Simulation summary

PBE+D3(BJ) run on Sn3S2Se4 (P3m1) finished: electron effective mass = 0.30 m₀
DFT (PBEsol) run on ordered Ba0.5Sr0.5ZrO3 (Amm2, orthorhombic), +1.5% uniaxial strain along [010] (remark: doubtful: differences from other cells or methods may come from unequal k-meshes, smearings or other settings) finished: electron effective mass = 0.53 m₀
DFT (PBEsol) run on polar orthorhombic hafnium oxide (Pca21, orthorhombic), +1.2% biaxial strain in the (001) plane finished: electron effective mass = 1.78 m₀
DFT-LDA run on BrCs3I2 (P4/mmm, tetragonal), +1% biaxial strain in the (001) plane finished: electron effective mass = 0.28 m₀
mBJ run on AlLaMgO4 (I4mm, tetragonal) finished: electron effective mass = 0.56 m₀
DFT (PBEsol) run on γ-NOTa, +1.6% biaxial strain in the (001) plane, other dimensions held finished: electron effective mass = 1.21 m₀
DFT (PBEsol) run on Li2O6TeTi (R3, rhombohedral), on the lattice of Li2ZrTeO6 finished: electron effective mass = 0.92 m₀
DFT (PBEsol) run on Ba2O9Sn3Sr (P4/mmm, tetragonal) finished: electron effective mass = 0.17 m₀
DFT (PBEsol) run on ZnSiN2 (R3m) finished: electron effective mass = 0.22 m₀
GFN1-xTB (tight binding) run on willemite-II silicon nitride, +0.75% uniaxial strain along [111] finished: electron effective mass = 0.77 m₀ [experimental value: Si3N4 (amorphous): electron mass 0.5 m_e (film, approximate value)]
PBE+D4+U run on Cs2CuAlBr6 (Fm-3m) finished: electron effective mass = 0.20 m₀
DFT (PBE) run on InN3ScY (P-3m1, trigonal), +0.75% biaxial strain in the (0001) plane finished: electron effective mass = 0.36 m₀
r²SCAN+D3(BJ) run on Ag2Bi2O3S (Imm2, orthorhombic) finished: electron effective mass = 0.39 m₀
rev-vdW-DF2 run on ordered Sn0.2Ge0.8S0.2Te0.8 (R3m, rhombohedral), +1% uniaxial strain along [11-20] finished: electron effective mass = 0.25 m₀
mBJ run on ScSbO4 (Cmmm), +3.6% shear strain between [001] and [010] (remark: doubtful: the differences between the cells may be largely numerical noise or rounding) finished: electron effective mass = 0.43 m₀
WC run on Al2LaO6Y (I-42m, tetragonal) finished: electron effective mass = 0.65 m₀
DFT (PBE) run on BaO6PbTi2 (Amm2, orthorhombic) finished: electron effective mass = 0.93 m₀
LAK run on Na2Zn2CS (P4mm) finished: electron effective mass = 0.20 m₀
DFT (r2SCAN) run on Mg3Zn5O8 (Pm) finished: electron effective mass = 0.28 m₀
DFT (PBEsol) run on Y2InGaO6 (P-6m2), at 6 GPa finished: electron effective mass = 0.39 m₀
GFN1-xTB (tight binding) run on 6H-silicon carbide, +0.8% biaxial strain in the (0001) plane finished: electron effective mass = 0.61 m₀ [experimental value: unstrained SiC (6H, P63mc): electron mass 0.69 m_e]
optB88-vdW run on Ba2O6PbZr (I4/m, tetragonal) finished: electron effective mass = 0.34 m₀
DFT (PBE) run on cubic double perovskite MoO6Sr2Zn, at 4.5 GPa finished: electron effective mass = 1.58 m₀
PBE+D3 run on MgZn4CdS6 (C2) finished: electron effective mass = 0.18 m₀
PBEsol+D3(BJ) run on InKSe2 (I-42d, tetragonal) finished: electron effective mass = 0.27 m₀
DFT (PBEsol) run on ordered CsAl0.5Ga0.5S2 (C2, monoclinic), +1.2% biaxial strain in the (001) plane finished: electron effective mass = 0.36 m₀
DFT (PBEsol) run on GeLi2PbS4 (I-4, tetragonal), -2% biaxial strain in the (001) plane finished: electron effective mass = 0.85 m₀
DFT (PBE) run on LiNbS3 (R3c, rhombohedral), +0.5% biaxial strain in the (0001) plane (remark: doubtful: the result may have an error that comes from the set-up or the analysis) finished: electron effective mass = 0.62 m₀
DFT (r2SCAN) run on In2N4ScY (C2/m, monoclinic) finished: electron effective mass = 0.22 m₀
optB86b-vdW run on zinc-blende Si0.5Ge0.5 (F-43m, cubic), +1% uniaxial strain along [111] (remark: doubtful: the k-points may have missed a band edge, or a crossing of bands) finished: electron effective mass = 0.29 m₀
DFT (PBEsol) run on Al2BN3 (P63mc, hexagonal) finished: electron effective mass = 0.50 m₀
DFT (r2SCAN) run on Al6BiSb5 (P-4m2, tetragonal) finished: electron effective mass = 0.35 m₀